Compound & System & Method & Remark & Bader partial charge on the reacting O atom in the transition-state structure [e] & Bader partial charge on the reacting Mo atom in the transition-state structure [e] & Bader partial charge on the reacting C atom in the transition-state structure [e] \\
\hline
a-SiO2 with a surface OH coverage of 4.1 per nm² & reaction Mo(MeCp)(CO)2(NO) → Mo(MeCp)(CO)(NO)* + CO (Mo(MeCp)(CO)2(NO) = dicarbonyl(methylcyclopentadienyl)(nitrosyl)molybdenum) at a full inhibitor layer of (dimethylamino)trimethylsilane (bound by SiMe3(NMe2) + H* → SiC3H9* + C2H7N; 2.8 per nm²), 1.45 nm² supercell & r2SCAN+rVV10 & one patch of a glass that a learned potential made; the slab has a lower form & -1.67 & 1.50 & 1.16 \\